| compound | space group | system | method | result |
|---|---|---|---|---|
| 2H-SiC | P63mc | neutral C vacancy, under +1.5% of biaxial strain in the (0001) plane, 36-atom cell, C-rich | PBE | energy of formation 4.67 eV |
| Ag3In2BiO6 | #12 | (010) surface, 15.3 Å slab | HSEsol | electron affinity χ 3.10 eV |
| IrCoSi4 | #166 | neutral V_Si center (10-fold site), 24-atom simulation cell, with respect to the elemental phases | PBEsol | energy of formation 2.64 eV |
| InAlO3 | #161 | Ga_In center, site fraction 1/8 | LDA | cell length a 5.071 Å; c 13.20 Å; doped-site bond distance d_avg, averaged over the 6 nearest neighbours 2.029 Å; atomic volume change ΔΩ/Ω_0 -1.066 % |
| ZrRu2 | #194 | - | PBEsol | DOS within ~0.4 eV of E_F 1.010 states/eV per atom |
| PtNiGeSi | #4 | (100) surface, 4.9 Å slab | r2SCAN | DOS within ~0.2 eV of E_F 0.349 states/eV per atom |
| HfSSe | #156 | Bi_S center, +1.5% (0001) epitaxial strain, dopant fraction 1/9 | PET-OMat-S+D3(BJ) (machine-learned potential) | energy of substitution 3.52 eV |
| rock salt cadmium monoxide | - | (110) surface, 5.1 Å slab | PBE | avg. NN distance r_NN 2.331 Å; distance between the top and bottom atomic planes of the slab 3.248 Å; shortest interatomic distance d_min 2.319 Å |